Calculated properties

1. Al3In (I4/mmm): DFT-LDA DOS near EF (about ±0.4 eV) 0.407 states/eV per atom
2. pyrite-type PdS₂: WC DOS near EF (about ±0.4 eV) 0.557 states/eV per atom
3. PbBiBa₂O₆ (C2/m): MS2 DOS near EF (about ±0.4 eV) 0.088 states/eV per atom
4. Ag (Fm-3m), neutral Ag vacancy, 27-atom cell: SCC-DFTB (tight binding) DOS near EF (about ±0.4 eV) 0.387 states/eV per atom
5. Mo₂Zr (I4₁/amd), neutral vacant Zr site (Vac_Zr), under -0.8% of biaxial strain in the (001) plane, 24-atom cell: DFT (PBEsol) DOS near EF (about ±0.4 eV) 0.859 states/eV per atom
6. ReMo₃S₇Te (P3m1): DFT-LDA DOS near EF (about ±0.4 eV) 0.173 states/eV per atom
7. Pb₂Ge₅Si₅ (P3m1), Ga dopant on a Pb site (Ga_Pb) (site 2 of 2), 1 in 6: DFT (PBE) DOS near EF (about ±0.4 eV) 0.090 states/eV per atom
8. C54 TiGe₂ (Fddd), Hf dopant on a Ti site (Hf_Ti), 8.33% Hf: SCAN DOS near EF (about ±0.4 eV) 0.371 states/eV per atom